With mBEEF, we obtain for Sr4Ga2Ge2BiAs [Pm] a density of states N(E) averaged over approximately EF ± 0.2 eV of 0.259 states/eV per atom.
With r2SCAN+SOC, we obtain for Al2Hg4Y3 [C2/m] a density of states N(E) averaged over approximately EF ± 0.2 eV of 0.486 states/eV per atom.
With AM05, we obtain for Ni2Cr2C [R-3m] a density of states N(E) averaged over approximately EF ± 0.2 eV of 1.358 states/eV per atom.
Calculations on Al3NiRhPt [P4mm] (ε_[110] = +2.4%, uniaxial) with DFT (LDA) yield a density of states N(E) averaged over approximately EF ± 0.2 eV of 0.447 states/eV per atom.
With r2SCAN-L, we obtain for Ir2Nb3Ti3 [Pmm2] a density of states N(E) averaged over approximately EF ± 0.2 eV of 0.880 states/eV per atom.
Calculations on SnNi4Sb [P4mm] with DFT (r2SCAN) yield a density of states N(E) averaged over approximately EF ± 0.2 eV of 0.690 states/eV per atom, a Hill-averaged shear modulus GH of 50.56 GPa, a Hill-averaged Young's modulus of 136.1 GPa, an elastic stiffness constant C11 of 194.7 GPa, an elastic stiffness constant C12 of 108.2 GPa and an elastic stiffness constant C13 of 118.7 GPa.
With DFT (r2SCAN), we obtain for MgLa4Sr [P4/mmm] a density of states N(E) averaged over approximately EF ± 0.2 eV of 1.272 states/eV per atom, a Hill-averaged shear modulus GH of 12.23 GPa, a Hill-averaged Young's modulus of 31.09 GPa, an elastic stiffness constant C11 of 40.51 GPa, an elastic stiffness constant C12 of 6.80 GPa and an elastic stiffness constant C13 of 19.56 GPa.
With AM05, we obtain for FePbIn2Cl6 [R-3] (ε_[11-20] = -2.4%, uniaxial) a density of states N(E) averaged over approximately EF ± 0.2 eV of 0.754 states/eV per atom, a spin polarisation of the electronic states near the Fermi level of -100 % and a largest atomic spin magnetic moment of 3.458 μB.
With DFT (r2SCAN), we obtain for TiPt8 [I4/mmm] (+0.5% uniaxial strain along [001]) a density of states N(E) averaged over approximately EF ± 0.2 eV of 0.894 states/eV per atom, a strain energy of 0.180 meV/atom and a uniaxial stress σ (positive in tension) of 0.825 GPa.
With BLYP, we obtain for Al5Ni3PtIr [P4mm] (+1.2% (001) biaxial strain) a density of states N(E) averaged over approximately EF ± 0.2 eV of 0.340 states/eV per atom.
With DFT (PBEsol), we obtain for CuPdHf [I4mm] (-1.5% (110) biaxial strain) a density of states N(E) averaged over approximately EF ± 0.2 eV of 0.391 states/eV per atom, a Fermi velocity averaged over the Fermi surface of 4.993 10⁵ m/s, a strain energy of 8.715 meV/atom and a mean in-plane stress σ∥ (positive = tensile) of -6.139 GPa.
With DFT (LDA), we obtain for AgAu4La [F-43m] a density of states N(E) averaged over approximately EF ± 0.2 eV of 0.492 states/eV per atom.
With r2SCAN+rVV10, we obtain for CuHfSi [P6_3/mmc] a density of states N(E) averaged over approximately EF ± 0.2 eV of 0.334 states/eV per atom.
With DFT (PBEsol), we obtain for Al3Ni3RuTi [Amm2] (uniaxial strain ∥ [100]: +1.6%, transverse dimensions constant) a density of states N(E) averaged over approximately EF ± 0.2 eV of 0.628 states/eV per atom, a strain energy of 2.874 meV/atom and a uniaxial stress σ (positive in tension) of 4.929 GPa.
Calculations on 1T-VTe2 [P-3m1] (+0.5% uniaxial strain along [0001]) with rev-vdW-DF2 yield a density of states N(E) averaged over approximately EF ± 0.2 eV of 0.737 states/eV per atom, a Fermi velocity averaged over the Fermi surface of 2.875 10⁵ m/s, a spin polarisation of the electronic states near the Fermi level of 5.39 %, a largest atomic spin magnetic moment of 0.782 μB, a local orbital moment on the most magnetic species of -0.010 μB and a strain energy of 0.045 meV/atom.
With optB86b-vdW+U+SOC, we obtain for BiZrLu [P4/nmm] a density of states N(E) averaged over approximately EF ± 0.2 eV of 0.830 states/eV per atom.
Calculations on RhPtAl2 [Fm-3m] (on the lattice of RhNiAl2) with hybrid DFT (HSE06) yield a density of states N(E) averaged over approximately EF ± 0.2 eV of 0.476 states/eV per atom and a Fermi velocity averaged over the Fermi surface of 6.588 10⁵ m/s.
With DFT (r2SCAN), we obtain for Co3B2 [Imma] (lattice fixed to that of Ir3B2) a density of states N(E) averaged over approximately EF ± 0.2 eV of 0.561 states/eV per atom, a spin polarisation of the electronic states near the Fermi level of -41.82 % and a largest atomic spin magnetic moment of 1.224 μB.
With DFT (PBEsol), we obtain for AlSnIr2Zr2 [P-6m2] (lattice fixed to that of Zr2Ir2GaAl) (remark: doubtful: it relaxed to a cell whose proportions differ from the given one's by over 8%) a density of states N(E) averaged over approximately EF ± 0.2 eV of 0.629 states/eV per atom.
With DFT (r2SCAN), we obtain for Pb2NiSr [Cmcm] a density of states N(E) averaged over approximately EF ± 0.2 eV of 0.581 states/eV per atom.
With DFT (PBEsol), we obtain for Mo3Nb2 [C2/m] a density of states N(E) averaged over approximately EF ± 0.2 eV of 0.572 states/eV per atom.
With PBEsol+SOC, we obtain for CuNiCl6 [R-3] a density of states N(E) averaged over approximately EF ± 0.2 eV of 1.108 states/eV per atom.
With DFT (LDA), we obtain for Ga2Lu6N [Fm-3m] a density of states N(E) averaged over approximately EF ± 0.2 eV of 0.792 states/eV per atom.
With WC, we obtain for Cr2V5Ti [I4/mmm] a density of states N(E) averaged over approximately EF ± 0.2 eV of 1.588 states/eV per atom.